Computed values

When V_Se^0 (next to 3 Bi and 3 Sb) in a sheet of BiSbSe3 (periodic cell with 35 atoms) is calculated with HSEsol (remark: doubtful), the VBM depth below vacuum is 5.86 eV.

When a sheet of BiSbSe2Te in R3m (2 layers) is calculated with PBEsol, the VBM depth below vacuum is 5.34 eV.

We ran PBEsol on a (11-20)-oriented surface of ordered Hg0.5Zn0.5S0.5Se0.5 in R3m, no. 160 (8.1 Å thick) and found that its VBM depth below vacuum is 5.72 eV.

When a (110) slab of N3Sc2Y (~9 Å thick ({100} of the parent cubic lattice), outermost Y replaced by Ga) is calculated with PBEsol, the VBM depth below vacuum is 4.39 eV.

When a (11-20)-oriented surface of PbSi9 in R3m, no. 160 (5.9 Å thick) is calculated with r²SCAN, the VBM depth below vacuum is 4.07 eV.

When a two-dimensional (2D) nanosheet of Hf2S2Se4Zr is calculated with PBE, the VBM depth below vacuum is 5.56 eV.

When the (110) surface of zinc-blende AlAs in F-43m (12.2 Å film) is calculated with rSCAN, the VBM depth below vacuum is 5.66 eV. When AlAs (F-43m) is measured, the ionisation energy is 6 eV.

When a (11-20)-oriented surface of NaPSn in P6_3mc, no. 186 (5.9 Å thick) is calculated with PBE0@PBE, the VBM depth below vacuum is 4.84 eV.